Computed values

hydroxyl-covered anatase TiO2(001) with a terminal OH density of 4.7 × 10¹⁴ cm⁻², Br atom (no bond to the surface; accepting 2 H bonds from O) of reacted HBr (split into Br (with no bond to the surface) and H (on O)), coverage 0.78 × 10¹⁴ cm⁻² by PBEsol ΔSCF on r2SCAN+rVV10 geometries (remark: not checked against measurements; the real surface's full reconstruction is left out; other products may be lower) → Br 3d5/2 XPS chemical shift referenced to the Br atom bonded to H in the free HBr molecule -4.44 eV
(110) surface of NiF2, top Ni atom (originally bonded to 5 F) carrying 2 H (the surface has 2 F fewer), 1.20 nm² surface cell by r2SCAN+rVV10 → Bader partial charge on the nickel atom 1.19 e, total Bader charge of the ligands -0.85 e, displacement of the Ni atom away from the surface -0.35 Å, shortest nickel–surface bond length 1.96 Å, no. of Ni-surface bonds left 3
α-cristobalite SiO2(101) with 4.9 single silanols per nm², Y atom (in C10H10O3Y; bonded to 8 C, and to 2 O of the surface) of the adsorbed product of the step O-Y(C5H5)2* + O3 → O-Y(C5H5)(C5H5O3)* (earlier: YCp3 binds at O-H and loses Cp as CpH), coverage 0.61 per nm² by HSE06 ΔSCF on r2SCAN+rVV10 geometries (remark: not checked against measurements; the product may have lower forms; less sure for a transition metal in a compound) → core-level Y 3d5/2 binding-energy shift (relative to Y bonded to 15 C in gaseous YCp3) -0.09 eV
reaction IrCp(CO)2* → Ir(CO)2* + (Cp)* on Ir(211) precovered with 7.7 CO per nm², surface cell area 1.82 nm² by rev-vdW-DF2 (remark: this method missed its lab check on clean surfaces' barriers; the saddle has no imaginary mode on a rigid slab; the clean surface's value is doubtful) → ΔE_a,app (covered − clean), with gas-phase reference states 2.09 eV